Computed values

- Langmuir–Hinshelwood step RuF₅* + BH₂* → RuF₄* + BH₂F* on Ru(0001): harmonic transition-state theory on r²SCAN+rVV10//rev-vdW-DF2 (remark: the same calculation in rev-vdW-DF2 missed its lab check on barriers; further bonds break past the saddle) log10 of the forward rate constant in s⁻¹ (200 °C, per site at unit coverages) 7.6, log10 of the forward rate constant in s⁻¹ (300 °C, per site at unit coverages) 8.4, log10 of the forward rate constant in s⁻¹ (400 °C, per site at unit coverages) 9.1